Relaxed structures from a DFT study of WCl5 adsorbed on W(110), with half a layer of O in threefold hollows (2×1)

They can include metastable forms and reference structures, such as a clean host or a free molecule. Learned potentials proposed many of the starting structures, and made any amorphous part.

A slab (Cl5O8W65, net moment 1.9 μB), relaxed in r2SCAN+rVV10 with the first 32 atoms held:
78
Lattice="10.9511 0 0 -3.6504 10.3248 0 0 0 29" pbc="T T F"
W 0.913 1.291 5
W 3.65 1.291 5
W 6.388 1.291 5
W 9.126 1.291 5
W 0 3.872 5
W 2.738 3.872 5
W 5.476 3.872 5
W 8.213 3.872 5
W -0.913 6.453 5
W 1.825 6.453 5
W 4.563 6.453 5
W 7.301 6.453 5
W -1.825 9.034 5
W 0.913 9.034 5
W 3.65 9.034 5
W 6.388 9.034 5
W 0 0 7.235
W 2.738 0 7.235
W 5.476 0 7.235
W 8.213 0 7.235
W -0.913 2.581 7.235
W 1.825 2.581 7.235
W 4.563 2.581 7.235
W 7.301 2.581 7.235
W -1.825 5.162 7.235
W 0.913 5.162 7.235
W 3.65 5.162 7.235
W 6.388 5.162 7.235
W -2.738 7.744 7.235
W 0 7.744 7.235
W 2.738 7.744 7.235
W 5.476 7.744 7.235
W 9.114 1.302 9.441
W 8.2 3.883 9.445
W 0.906 1.294 9.498
W 3.635 1.304 9.476
W 6.369 1.311 9.502
W 0.001 3.872 9.487
W 2.732 3.875 9.482
W 5.456 3.89 9.509
W -0.918 6.462 9.487
W 1.811 6.467 9.461
W 4.548 6.467 9.521
W 7.283 6.472 9.451
W -1.835 9.044 9.499
W 0.902 9.043 9.461
W 6.368 9.044 9.459
W 3.644 9.05 9.493
W 9.941 2.665 11.641
W 9.021 5.253 11.642
W 5.374 0.064 11.664
W 10.854 0.083 11.659
W 1.826 2.559 11.739
W 7.332 2.55 11.684
W 0.89 5.134 11.693
W 6.426 5.135 11.686
W 3.544 5.236 11.666
W -0.013 7.732 11.694
W 5.482 7.725 11.718
W 2.624 7.822 11.697
W 8.103 7.825 11.669
W -0.903 10.3 11.716
W 4.579 10.288 11.7
W 4.471 2.616 11.763
O 6.819 0.909 12.834
O 6.013 3.505 12.839
O -0.513 6.079 12.833
O 1.322 0.878 12.863
O 0.398 3.48 12.855
O -1.416 8.649 12.85
O 4.121 8.699 12.864
O 5.088 5.977 13.008
Cl 2.407 6.314 13.803
Cl 3.486 3.036 14.036
W 4.607 5.357 14.905
Cl 5.402 7.411 15.533
Cl 6.393 4.261 15.705
Cl 3.175 5.095 16.641

A slab (Cl5O8W65, net moment 0.4 μB), relaxed in r2SCAN+rVV10 with the first 32 atoms held:
78
Lattice="10.9511 0 0 -3.6504 10.3248 0 0 0 29" pbc="T T F"
W 0.913 1.291 5
W 3.65 1.291 5
W 6.388 1.291 5
W 9.126 1.291 5
W 0 3.872 5
W 2.738 3.872 5
W 5.476 3.872 5
W 8.213 3.872 5
W -0.913 6.453 5
W 1.825 6.453 5
W 4.563 6.453 5
W 7.301 6.453 5
W -1.825 9.034 5
W 0.913 9.034 5
W 3.65 9.034 5
W 6.388 9.034 5
W 0 0 7.235
W 2.738 0 7.235
W 5.476 0 7.235
W 8.213 0 7.235
W -0.913 2.581 7.235
W 1.825 2.581 7.235
W 4.563 2.581 7.235
W 7.301 2.581 7.235
W -1.825 5.162 7.235
W 0.913 5.162 7.235
W 3.65 5.162 7.235
W 6.388 5.162 7.235
W -2.738 7.744 7.235
W 0 7.744 7.235
W 2.738 7.744 7.235
W 5.476 7.744 7.235
W 3.636 1.304 9.438
W 2.727 3.884 9.441
W 1.807 6.467 9.436
W 0.898 9.047 9.44
W 0.898 1.315 9.514
W 6.392 1.293 9.499
W 9.119 1.287 9.484
W 0.004 3.9 9.487
W 5.47 3.87 9.479
W 8.204 3.874 9.481
W -0.931 6.465 9.51
W 4.56 6.456 9.487
W 7.292 6.462 9.48
W 3.639 9.036 9.486
W 6.372 9.046 9.476
W -1.844 9.061 9.501
W 5.383 0.092 11.647
W 4.471 2.672 11.628
W 3.552 5.245 11.641
W 2.625 7.823 11.627
W 1.859 2.537 11.71
W 7.293 2.561 11.739
W 9.936 2.712 11.738
W 0.939 5.119 11.688
W 6.369 5.137 11.729
W 9.063 5.173 11.743
W 0.01 7.707 11.682
W 5.433 7.725 11.689
W 8.075 7.842 11.702
W -0.887 10.289 11.684
W 10.868 0.012 11.759
W 4.57 10.315 11.761
O -0.378 6.101 12.836
O 4.932 6.081 12.837
O 1.425 0.897 12.857
O 6.753 0.894 12.865
O 5.878 3.464 12.873
O 4.018 8.593 12.851
O -1.343 8.67 12.85
O 0.585 3.486 12.994
Cl 7.808 6.14 13.645
Cl 9.618 0.204 13.935
W -0.974 2.777 14.348
Cl 7.915 2.6 15.234
Cl -0.686 4.786 15.368
Cl 0.74 1.871 15.539

A slab (Cl5O8W65, net moment 0.6 μB), relaxed in r2SCAN+rVV10 with the first 32 atoms held:
78
Lattice="10.9511 0 0 -3.6504 10.3248 0 0 0 29" pbc="T T F"
W 0.913 1.291 5
W 3.65 1.291 5
W 6.388 1.291 5
W 9.126 1.291 5
W 0 3.872 5
W 2.738 3.872 5
W 5.476 3.872 5
W 8.213 3.872 5
W -0.913 6.453 5
W 1.825 6.453 5
W 4.563 6.453 5
W 7.301 6.453 5
W -1.825 9.034 5
W 0.913 9.034 5
W 3.65 9.034 5
W 6.388 9.034 5
W 0 0 7.235
W 2.738 0 7.235
W 5.476 0 7.235
W 8.213 0 7.235
W -0.913 2.581 7.235
W 1.825 2.581 7.235
W 4.563 2.581 7.235
W 7.301 2.581 7.235
W -1.825 5.162 7.235
W 0.913 5.162 7.235
W 3.65 5.162 7.235
W 6.388 5.162 7.235
W -2.738 7.744 7.235
W 0 7.744 7.235
W 2.738 7.744 7.235
W 5.476 7.744 7.235
W 9.116 1.303 9.434
W 8.203 3.888 9.434
W 7.278 6.469 9.441
W 6.368 9.046 9.444
W 0.908 1.289 9.479
W 3.644 1.293 9.486
W 6.377 1.31 9.5
W 0.002 3.872 9.489
W 2.733 3.878 9.485
W 5.451 3.892 9.512
W 1.822 6.442 9.46
W -0.922 6.461 9.48
W 4.552 6.47 9.517
W -1.834 9.039 9.491
W 0.905 9.037 9.486
W 3.633 9.059 9.514
W 10.854 0.103 11.632
W 9.956 2.659 11.636
W 9.011 5.256 11.621
W 8.098 7.829 11.643
W 7.34 2.549 11.671
W 1.83 2.571 11.736
W 4.518 2.638 11.677
W 0.879 5.138 11.684
W 6.417 5.149 11.679
W -0.036 7.706 11.705
W 5.479 7.722 11.715
W 2.608 7.763 11.718
W -0.924 10.305 11.729
W 4.594 10.303 11.694
W 5.382 0.022 11.804
W 3.541 5.249 11.811
O 0.375 3.492 12.84
O 6.015 3.502 12.832
O -0.513 6.03 12.836
O -1.465 8.63 12.842
O 1.305 0.882 12.863
O 6.977 0.97 12.883
O 5.132 6.085 12.895
O 4.118 8.693 12.927
Cl 3.286 3.368 13.701
Cl 4.334 0.401 14.05
Cl 2.639 6.367 14.105
W 1.989 8.674 14.082
Cl 0.196 7.914 15.269
Cl 3.381 9.583 15.641

A slab (Cl5O8W65), relaxed in rev-vdW-DF2 with the first 32 atoms held:
78
Lattice="10.9873 0 0 -3.6624 10.3589 0 0 0 29.0957" pbc="T T F"
W 0.916 1.295 5.017
W 3.662 1.295 5.017
W 6.409 1.295 5.017
W 9.156 1.295 5.017
W 0 3.885 5.017
W 2.747 3.885 5.017
W 5.494 3.885 5.017
W 8.24 3.885 5.017
W -0.916 6.474 5.017
W 1.831 6.474 5.017
W 4.578 6.474 5.017
W 7.325 6.474 5.017
W -1.831 9.064 5.017
W 0.916 9.064 5.017
W 3.662 9.064 5.017
W 6.409 9.064 5.017
W 0 0 7.259
W 2.747 0 7.259
W 5.494 0 7.259
W 8.24 0 7.259
W -0.916 2.59 7.259
W 1.831 2.59 7.259
W 4.578 2.59 7.259
W 7.325 2.59 7.259
W -1.831 5.179 7.259
W 0.916 5.179 7.259
W 3.662 5.179 7.259
W 6.409 5.179 7.259
W -2.747 7.77 7.259
W 0 7.77 7.259
W 2.747 7.77 7.259
W 5.494 7.77 7.259
W 0.91 1.301 9.524
W 3.642 1.306 9.504
W 6.39 1.306 9.526
W 9.147 1.302 9.459
W -0.006 3.882 9.514
W 2.733 3.893 9.523
W 8.218 3.891 9.482
W -0.917 6.48 9.517
W 1.826 6.481 9.506
W 7.304 6.489 9.482
W -1.84 9.074 9.522
W 0.904 9.079 9.483
W 3.654 9.075 9.514
W 6.392 9.078 9.47
W 5.474 3.897 9.55
W 4.57 6.479 9.555
W 5.393 0.05 11.701
W 10.892 0.094 11.686
W 7.387 2.514 11.701
W 9.993 2.684 11.682
W 9.081 5.26 11.674
W -0.027 7.775 11.713
W 5.494 7.769 11.725
W 2.609 7.865 11.728
W 8.126 7.878 11.675
W -0.915 10.34 11.744
W 4.602 10.311 11.717
W 1.82 2.584 11.799
W 4.445 2.628 11.769
W 0.911 5.174 11.764
W 3.618 5.214 11.816
W 6.463 5.209 11.766
O 1.319 0.875 12.911
O 6.86 0.861 12.865
O 0.387 3.494 12.94
O -0.532 6.126 12.873
O -1.419 8.687 12.885
O 4.141 8.717 12.901
O 6.12 3.317 12.977
O 5.09 6.184 13.015
Cl 2.253 6.212 13.681
Cl 3.311 2.8 14.133
W 5.171 4.494 14.244
Cl 7.475 5.42 14.27
Cl 5.832 2.947 15.856
Cl 4.442 5.851 15.94

A slab (Cl5O8W65, net moment 1.1 μB), relaxed in vdW-DF2 with the first 32 atoms held:
78
Lattice="11.2424 0 0 -3.7475 10.5994 0 0 0 29.7714" pbc="T T F"
W 0.937 1.325 5.133
W 3.747 1.325 5.133
W 6.558 1.325 5.133
W 9.369 1.325 5.133
W 0 3.975 5.133
W 2.811 3.975 5.133
W 5.622 3.975 5.133
W 8.431 3.975 5.133
W -0.937 6.625 5.133
W 1.873 6.625 5.133
W 4.684 6.625 5.133
W 7.495 6.625 5.133
W -1.874 9.274 5.133
W 0.937 9.274 5.133
W 3.747 9.274 5.133
W 6.558 9.274 5.133
W 0 0 7.428
W 2.811 0 7.428
W 5.622 0 7.428
W 8.431 0 7.428
W -0.937 2.65 7.428
W 1.873 2.65 7.428
W 4.684 2.65 7.428
W 7.495 2.65 7.428
W -1.874 5.299 7.428
W 0.937 5.299 7.428
W 3.747 5.299 7.428
W 6.558 5.299 7.428
W -2.811 7.95 7.428
W 0 7.95 7.428
W 2.811 7.95 7.428
W 5.622 7.95 7.428
W 0.927 1.325 9.742
W 3.729 1.333 9.731
W 9.347 1.346 9.694
W 0.003 3.972 9.746
W 2.806 3.952 9.728
W 8.398 4 9.716
W -0.934 6.633 9.742
W 1.864 6.637 9.694
W 7.474 6.647 9.698
W -1.872 9.28 9.744
W 0.94 9.275 9.723
W 6.538 9.295 9.697
W 6.535 1.351 9.764
W 5.611 3.984 9.762
W 4.686 6.633 9.757
W 3.743 9.282 9.758
W 11.136 0.121 11.946
W 3.595 5.353 11.888
W 8.352 8.059 11.941
W 5.506 0.067 11.97
W 7.511 2.655 12.021
W 10.186 2.734 11.957
W 0.935 5.239 11.992
W 9.233 5.415 11.953
W 0.063 7.901 12.019
W 5.664 7.947 11.976
W 2.756 7.958 12.03
W -0.906 10.539 12.018
W 4.716 10.596 12.006
W 1.908 2.596 12.092
W 4.593 2.671 12.101
W 6.599 5.324 12.071
O 1.341 0.819 13.19
O 7.012 0.94 13.166
O 0.385 3.561 13.17
O 6.139 3.648 13.237
O -0.486 6.195 13.155
O -1.409 8.839 13.163
O 4.25 8.94 13.165
O 5.956 6.603 13.725
Cl 3.378 2.764 14.303
Cl 3.119 6.211 14.45
W 5.503 6.668 15.526
Cl 7.702 7.155 16.149
Cl 4.548 8.482 16.545
Cl 5.316 4.745 16.743

A slab (Cl5O8W65), relaxed in rev-vdW-DF2 with the first 32 atoms held:
78
Lattice="10.9873 0 0 -3.6624 10.3589 0 0 0 29.0957" pbc="T T F"
W 0.916 1.295 5.017
W 3.662 1.295 5.017
W 6.409 1.295 5.017
W 9.156 1.295 5.017
W 0 3.885 5.017
W 2.747 3.885 5.017
W 5.494 3.885 5.017
W 8.24 3.885 5.017
W -0.916 6.474 5.017
W 1.831 6.474 5.017
W 4.578 6.474 5.017
W 7.325 6.474 5.017
W -1.831 9.064 5.017
W 0.916 9.064 5.017
W 3.662 9.064 5.017
W 6.409 9.064 5.017
W 0 0 7.259
W 2.747 0 7.259
W 5.494 0 7.259
W 8.24 0 7.259
W -0.916 2.59 7.259
W 1.831 2.59 7.259
W 4.578 2.59 7.259
W 7.325 2.59 7.259
W -1.831 5.179 7.259
W 0.916 5.179 7.259
W 3.662 5.179 7.259
W 6.409 5.179 7.259
W -2.747 7.77 7.259
W 0 7.77 7.259
W 2.747 7.77 7.259
W 5.494 7.77 7.259
W 0.906 1.293 9.516
W 3.646 1.309 9.495
W 6.383 1.318 9.539
W 9.141 1.314 9.466
W -0.016 3.893 9.515
W 2.734 3.862 9.481
W 5.479 3.9 9.526
W 8.214 3.904 9.491
W -0.929 6.483 9.539
W 1.828 6.483 9.493
W 4.579 6.505 9.501
W 7.319 6.49 9.504
W -1.834 9.073 9.525
W 0.913 9.072 9.502
W 3.65 9.079 9.533
W 6.398 9.082 9.47
W 5.409 0.095 11.699
W 10.903 0.068 11.676
W 7.327 2.591 11.737
W 9.967 2.69 11.67
W 0.916 5.127 11.724
W 9.085 5.214 11.741
W 3.557 5.255 11.694
W -0.019 7.724 11.723
W 5.466 7.769 11.698
W 8.094 7.876 11.736
W -0.898 10.32 11.738
W 4.6 10.358 11.717
W 1.845 2.553 11.776
W 4.499 2.664 11.791
W 6.368 5.177 11.78
W 2.607 7.812 11.824
O 1.312 0.845 12.897
O 6.853 0.917 12.887
O 0.381 3.444 12.886
O -0.415 6.08 12.898
O -1.359 8.697 12.901
O 4.223 8.773 12.899
O 6.008 3.501 12.96
O 4.988 6.178 12.97
Cl 7.867 6.097 13.707
Cl 3.251 2.994 13.957
W 3.031 5.617 14.169
Cl 2.096 7.762 14.342
Cl 1.219 4.944 15.393
Cl 4.68 5.301 15.714

A slab (Cl5O8W65, net moment 0.3 μB), relaxed in vdW-DF2 with the first 32 atoms held:
78
Lattice="11.2424 0 0 -3.7475 10.5994 0 0 0 29.7714" pbc="T T F"
W 0.937 1.325 5.133
W 3.747 1.325 5.133
W 6.558 1.325 5.133
W 9.369 1.325 5.133
W 0 3.975 5.133
W 2.811 3.975 5.133
W 5.622 3.975 5.133
W 8.431 3.975 5.133
W -0.937 6.625 5.133
W 1.873 6.625 5.133
W 4.684 6.625 5.133
W 7.495 6.625 5.133
W -1.874 9.274 5.133
W 0.937 9.274 5.133
W 3.747 9.274 5.133
W 6.558 9.274 5.133
W 0 0 7.428
W 2.811 0 7.428
W 5.622 0 7.428
W 8.431 0 7.428
W -0.937 2.65 7.428
W 1.873 2.65 7.428
W 4.684 2.65 7.428
W 7.495 2.65 7.428
W -1.874 5.299 7.428
W 0.937 5.299 7.428
W 3.747 5.299 7.428
W 6.558 5.299 7.428
W -2.811 7.95 7.428
W 0 7.95 7.428
W 2.811 7.95 7.428
W 5.622 7.95 7.428
W 0.932 1.325 9.742
W 3.734 1.338 9.716
W 9.354 1.345 9.686
W -0.015 3.986 9.74
W 2.803 3.953 9.707
W 8.406 3.994 9.71
W 1.876 6.632 9.72
W 7.491 6.643 9.725
W 4.692 6.655 9.73
W 0.932 9.283 9.717
W 6.546 9.294 9.686
W 6.533 1.35 9.762
W 5.602 3.997 9.76
W -0.948 6.633 9.763
W -1.876 9.284 9.751
W 3.734 9.288 9.759
W 11.149 0.057 11.944
W 10.178 2.762 11.942
W 8.478 -0.001 11.991
W 5.526 0.084 11.972
W 1.9 2.596 12.045
W 7.508 2.64 12.009
W 0.946 5.236 11.99
W 6.531 5.288 12.044
W 9.277 5.325 12.022
W 3.607 5.363 12.014
W 0.004 7.894 11.998
W 5.613 7.938 11.972
W 8.274 8.066 12.004
W -0.897 10.549 12.013
W 4.583 2.709 12.069
W 2.654 8.001 12.078
O 1.333 0.85 13.163
O 7.005 0.925 13.162
O 0.396 3.508 13.157
O 6.146 3.578 13.226
O -0.413 6.213 13.171
O 5.121 6.31 13.248
O -1.384 8.888 13.174
O 4.32 8.978 13.156
Cl 8.09 6.2 14.101
Cl 3.398 2.923 14.387
W 3.183 5.639 14.595
Cl 2.323 7.856 14.809
Cl 1.307 4.962 15.779
Cl 4.939 5.377 16.082
